Calculated properties

compound, case, functional, remark, result
gaseous SnMe3(acac), name: (acetylacetonato)trimethyltin, G0W0@ωB97X-D3(BJ)//ωB97X-D3(BJ), not checked against measurements, "binding energy of occupied level 8 (counted from the highest, with levels of like energy grouped) 13.2 eV; binding energy of occupied level 9 (counted from the highest, with levels of like energy grouped) 13.4 eV; binding energy of occupied level 10 (counted from the highest, with levels of like energy grouped) 13.6 eV; binding energy of occupied level 11 (counted from the highest, with levels of like energy grouped) 13.9 eV; binding energy of occupied level 12 (counted from the highest, with levels of like energy grouped) 14.4 eV; binding energy of occupied level 13 (counted from the highest, with levels of like energy grouped) 14.6 eV"
gaseous NI3, name: nitrogen triiodide, G0W0@ωB97X-D3(BJ)//ωB97X-D3(BJ), not checked against measurements, "binding energy of occupied level 8 (counted from the highest, with levels of like energy grouped) 21.9 eV; binding energy of occupied level 9 (counted from the highest, with levels of like energy grouped) 27.1 eV"
gaseous PO2F, name: fluorodioxophosphorus, G0W0@ωB97X-D3(BJ)//ωB97X-D3(BJ), not checked against measurements, "binding energy of occupied level 8 (counted from the highest, with levels of like energy grouped) 21.9 eV; binding energy of occupied level 9 (counted from the highest, with levels of like energy grouped) 32.0 eV; binding energy of occupied level 10 (counted from the highest, with levels of like energy grouped) 33.2 eV; binding energy of occupied level 11 (counted from the highest, with levels of like energy grouped) 40.5 eV"
gaseous GeHMe2Cl, name: chlorodimethylgermane, G0W0@ωB97X-D3(BJ)//ωB97X-D3(BJ), not checked against measurements, "binding energy of occupied level 8 (counted from the highest, with levels of like energy grouped) 22.7 eV; binding energy of occupied level 9 (counted from the highest, with levels of like energy grouped) 23.1 eV; binding energy of occupied level 10 (counted from the highest, with levels of like energy grouped) 24.5 eV"
gaseous InMe3(CO), name: carbonyltrimethylindium, G0W0@ωB97X-D3(BJ)//ωB97X-D3(BJ), not checked against measurements, "binding energy of occupied level 8 (counted from the highest, with levels of like energy grouped) 21.5 eV; binding energy of occupied level 9 (counted from the highest, with levels of like energy grouped) 23.4 eV; binding energy of occupied level 10 (counted from the highest, with levels of like energy grouped) 23.5 eV; binding energy of occupied level 11 (counted from the highest, with levels of like energy grouped) 36.5 eV"
gaseous Ga(EtCp), name: (ethylcyclopentadienyl)gallium, G0W0@ωB97X-D3(BJ)//ωB97X-D3(BJ), not checked against measurements, "binding energy of occupied level 8 (counted from the highest, with levels of like energy grouped) 14.3 eV; binding energy of occupied level 9 (counted from the highest, with levels of like energy grouped) 14.6 eV; binding energy of occupied level 10 (counted from the highest, with levels of like energy grouped) 15.4 eV; binding energy of occupied level 11 (counted from the highest, with levels of like energy grouped) 16.7 eV; binding energy of occupied level 12 (counted from the highest, with levels of like energy grouped) 17.6 eV; binding energy of occupied level 13 (counted from the highest, with levels of like energy grouped) 18.0 eV"
gaseous GeMe(vinyl), name: methyl(vinyl)germanium, G0W0@ωB97X-D3(BJ)//ωB97X-D3(BJ), not checked against measurements, "binding energy of occupied level 8 (counted from the highest, with levels of like energy grouped) 22.2 eV; binding energy of occupied level 9 (counted from the highest, with levels of like energy grouped) 24.2 eV"
gaseous GaF3(py), name: trifluoro(pyridine)gallium, G0W0@ωB97X-D3(BJ)//ωB97X-D3(BJ), not checked against measurements, "binding energy of occupied level 8 (counted from the highest, with levels of like energy grouped) 14.6 eV; binding energy of occupied level 9 (counted from the highest, with levels of like energy grouped) 15.5 eV; binding energy of occupied level 10 (counted from the highest, with levels of like energy grouped) 15.6 eV; binding energy of occupied level 11 (counted from the highest, with levels of like energy grouped) 16.4 eV; binding energy of occupied level 12 (counted from the highest, with levels of like energy grouped) 16.9 eV; binding energy of occupied level 13 (counted from the highest, with levels of like energy grouped) 17.6 eV"